Computed values

Task: estimate the r2SCAN+rVV10 result for a surface Hf atom (bonded to 7 O and F; 5.5 Å below the adsorbate-free surface's top heavy atom) beside intact adsorbed NMe3 on fluorinated m-HfO2(-111) slab with 18.3 F atoms per nm² of surface (θ = 0.76 nm⁻²) (remark: the surface is metastable, as it has a lower form; a bond of the surface opens).
Answer: shortest bond length Hf-O 2.05 Å, longest bond length Hf-O 2.21 Å and bond length Hf-F 2.49 Å